First-principles data

When a (10-10) film of Rb2AgRhCl6 (slab thickness of about 12 Å, indexed in the ordered cell, Rb atoms nearest the surface replaced with K) is calculated with HSE06, the calculated band-gap energy is 3.0 eV.

We ran r2SCAN on lead substituting for silver in La4Pt3Ag (space group Pmm2, orthorhombic) (1/4 substitution) and found that its average DOS within approximately ±0.4 eV of the Fermi level is 0.734 states/eV per atom.

When the (110) Ba2MgSeO6 surface (space group Fm-3m, cubic) (film 5.6 angstroms in thickness) is calculated with SOGGA (remark: doubtful: it includes the strain energy of another functional's geometry), the surface formation energy is 1.2 J/m^2.

When the (001) FeSbTe surface (space group P2_1/c, monoclinic) (film 5.9 angstroms in thickness) is calculated with r2SCAN (remark: doubtful), the vacuum work function is 4.4 eV.

When W4Mo4Cr (space group Fmmm) is calculated with r2SCAN, the calculated band-gap energy is 0.0 eV.

When TiSiC2 (space group Pmc2_1, orthorhombic) is calculated with HSE06, the E_f is -0.2 eV/atom.

When the (010) surface of HfCoSi (space group Pnma) (3.8 Å film) is calculated with r2SCAN, the average nearest-neighbor distance is 2.323 angstrom, the film thickness measured between the outermost atomic centers is 2.370 angstrom and the smallest interatomic separation is 2.248 angstrom.

When the (010) Hf3BSe3 surface (space group P2_1/m, monoclinic) (film 8.9 angstroms in thickness) is calculated with BEEF-vdW, the average DOS within approximately ±0.2 eV of the Fermi level is 0.330 states/eV per atom.

We ran r2SCAN on a neutral tellurium-site vacancy (2-fold site) in TaPtTe5 (space group P2_1/m, monoclinic) (28-atom host supercell) and found that its average DOS within approximately ±0.4 eV of the Fermi level is 0.325 states/eV per atom.

We ran PBEsol+D3 on a sheet of InSbSe (space group Pm, monoclinic) (2L) and found that its calculated band-gap energy is 0.9 eV.

When Al substituting for Si (7-fold site) in Pd2AuSi4 (space group R-3m) (1 in 28) is calculated with HSE06, the ΔE_sub is -0.8 eV.

When In5Al3As4Sb4 (space group R3m) is calculated with MS-B86bl, the calculated HOMO-LUMO energy gap ΔE_HL is 0.000 eV.

When sulfur substituting for oxygen in Ba2OTe (space group P4/nmm, tetragonal) (1/8 substitution) is calculated with HSE06, the calculated maximum gap around the Fermi energy is 2.551 eV and the calculated HOMO-LUMO energy gap ΔE_HL is 2.551 eV. In the lab, undoped Ba2OTe (P4/nmm) shows an optical gap of 3.0 eV (approximate value).

When the (010) surface of BiTeS (space group C2/m) (8.5 Å film) is calculated with PBEsol+D3 (remark: doubtful), the vacuum work function is 4.6 eV.

We ran r2SCAN on a neutral indium antisite on the arsenic site (site 6 of 7) in In5Al2As7 (space group P1, triclinic) (28-atom simulation cell, with respect to the elemental phases) and found that its energy of formation is 2.6 eV.

When tantalum substituting for yttrium (site 1 of 2) in cubic Y2O3 (space group Ia-3, cubic) (1/16 substitution) is calculated with r2SCAN (remark: doubtful: the moment doesn't fit the electron count, so bands are partly filled on this k-mesh), the net spin magnetisation per cell is 1.595 μB and the highest spin moment of any atom is 0.538 μB.

When the (001) VB3 surface (space group C2/m, monoclinic) (film 16.5 angstroms in thickness) is calculated with PBEsol, the vacuum work function is 4.4 eV.

We ran r2SCAN on vanadium substituting for manganese in Mn3Al9Si (space group P6_3/mmc, hexagonal) (1/6 substitution) (remark: doubtful: the moment doesn't fit the electron count, so bands are partly filled on this k-mesh) and found that its net spin magnetisation per cell is 8.515 μB and its highest spin moment of any atom is 2.049 μB.

When the (100) AgCuF3 surface (space group Pnma, orthorhombic) (film 5.5 angstroms in thickness) is calculated with HSE06 (remark: doubtful: the cells may differ in a second way, such as a distortion that only some of them made, so their differences needn't come from the stated change), the calculated band-gap energy is 2.8 eV.

We ran PBEsol on the (100) Ti2RhSi2 surface (space group C2/m, monoclinic) (film 8.6 angstroms in thickness) and found that its surface formation energy is 2.3 J/m^2.

When Ba2CN2Br2 (space group C2/m) is calculated with LDA (remark: doubtful: it includes the strain energy of another functional's geometry), the E_f is -1.7 eV/atom.

We ran r2SCAN on silicon substituting for antimony (next to 2 Al and 2 In) in InGaAl3Sb5 (space group P1, triclinic) (1/15 substitution) and found that its unit-cell edge length a is 4.384 angstrom, its unit-cell parameter b is 6.211 angstrom, its unit-cell edge length c is 11.60 angstrom, its avg. dopant–NN distance (4 neighbors) is 2.514 angstrom and its volume change per atom is -1.698 %.

When Ti2NbZn (space group P4/mmm, tetragonal) is calculated with r2SCAN, the average DOS within approximately ±0.4 eV of the Fermi level is 0.962 states/eV per atom.

We ran r2SCAN on Zn4SnSi3P8 (space group C2, monoclinic) and found that its electron effective mass m* is 0.40 m0.

We ran HSE06 on InNbO4 (space group Pnc2, orthorhombic) and found that its calculated maximum gap around the Fermi energy is 4.992 eV and its calculated HOMO-LUMO energy gap ΔE_HL is 4.992 eV.

When a neutral lead-site vacancy (site 2 of 2) in LiInPb2O6 (space group R3, rhombohedral) (30-atom simulation cell, with respect to the elemental phases) is calculated with PBEsol, the energy of formation is 9.0 eV.

When a neutral Ta vacancy (site 4 of 5) in Ta14WMo (space group P4/mmm) (32-atom cell, from the pure elements) is calculated with PET-OMAD-S (machine-learned potential), the energy of formation is 3.2 eV.

We ran DSH on Cs2RbAg3As2 (space group R-3m, rhombohedral) and found that its calculated band-gap energy is 2.3 eV.

We ran PBEsol on a (110) film of CaLa (approximately 10 Å thick, {100} in cubic notation) and found that its average DOS within approximately ±0.2 eV of the Fermi level is 1.545 states/eV per atom.

When the (001) Mo3Zn2N surface (space group P4_132, cubic) (film 10.1 angstroms in thickness) is calculated with vdW-DF-C09, the vacuum work function is 4.1 eV.

We ran SOGGA on the (11-20) Ca4N2ClI surface (space group R-3m, rhombohedral) (film 9.2 angstroms in thickness) (remark: doubtful: it includes the strain energy of another functional's geometry) and found that its surface formation energy is 0.8 J/m^2.

When a neutral silicon-site vacancy (next to 2 Si and 2 Te) in a sheet of Si2Te (24-atom host supercell) is calculated with HSE06 (remark: doubtful), the vacuum work function is 4.2 eV.